Co2 Cs3 F9 in C2/c by HSE06 -> computed band gap 3.96 eV
Bi1 Ti2 Zr1 in Cmcm by r2SCAN -> largest spin moment within a sphere 0.70 μB
Ni3 Pt1 Y4 in Pmm2 by r2SCAN -> colour CIELAB (L*) 80, colour CIELAB (a*) -1, colour CIELAB (b*) 3, colour CIELAB (C*) 3
α-SmB₃O₆ by r2SCAN shifted to the HSE06 gap (remark: 4f levels left out) -> onset of direct absorption at 1 per μm 7.68 eV, computed onset above band gap 0.22 eV, onset of direct absorption at 10 per μm 8.30 eV, direct absorption at 589 nm 0.00 per μm, efficiency of an ideal solar cell 0.5 μm thick by direct absorption 0.0 %
Ga1 Nb4 Si1 in P4/mcc by r2SCAN -> interband ε2 (3 eV) 17, interband ε2 (5 eV) 11
YCoRu2Ga4 in R-3m by r2SCAN -> volume 15.8 Å³ per atom
Br6 K1 Na2 Pu1 in R3 by r2SCAN+U -> electrons per atom (filled shells, K 3p) 6.0, band centre from the valence band top (filled shells, K 3p) -12.61 eV, electrons per atom (filled shells, Pu 6d) 1.8, electrons per atom (filled shells, Pu 5f) 5.2, band centre from the valence band top (filled shells, Pu 5f) -0.56 eV, electrons per atom (filled shells, Br 4p) 5.5
Ag2HgRuF8 in P2/m by r2SCAN -> distance to the next valence band of its spin 0.48 eV
AgSnSe2 in R-3m by r2SCAN -> nearest neighbours (Ag–Se) 2.82 Å, nearest neighbours (Sn–Se) 2.87 Å
C₂H₇ClN₄O₄S in P-1 by r2SCAN+rVV10 -> elastic constant (C44) 8.1 GPa, elastic constant (C55) 11.2 GPa, elastic constant (C66) 13.7 GPa, elastic constant (C14) 1.7 GPa, elastic constant (C15) -10.7 GPa, elastic constant (C16) -4.2 GPa
Ca3NiSb3 in C2/m by r2SCAN+rVV10 -> states at Fermi level with spin-orbit coupling 0.39 per eV per atom
C1 P1 V3 in Cmcm by r2SCAN (remark: metallic, and in good metals electrons carry most of the heat) -> electronic thermal conductivity by Wiedemann Franz at 300 K 14 W/(m K), bulk over shear modulus 1.89, longitudinal sound speed 8.35 km/s, transverse sound speed 4.65 km/s, mean sound speed 5.18 km/s, Debye temperature 690 K, minimum lattice thermal conductivity 2.0 W/(m K)
La3 P4 Y1 in P2/c by r2SCAN+rVV10 -> mean Bader charge (La) 1.71 e, mean Bader charge (Y) 1.88 e, mean Bader charge (P) -1.75 e
Ag1 Ir1 O3 in P-1 by r2SCAN -> sizes of spin moments (with spin-orbit coupling, Ir) 0.32 μB
Al4 O7 Sr1 in C2/c by r2SCAN -> elastic constant (C44) 61.3 GPa, elastic constant (C55) 49.9 GPa, elastic constant (C66) 32.6 GPa, elastic constant (C15) 7.8 GPa, elastic constant (C25) 5.2 GPa, elastic constant (C35) -5.8 GPa
Br6 K2 Mn1 Tl1 in P-1 by r2SCAN+U+rVV10 -> sizes of spin moments (with spin-orbit coupling, Mn) 4.45 μB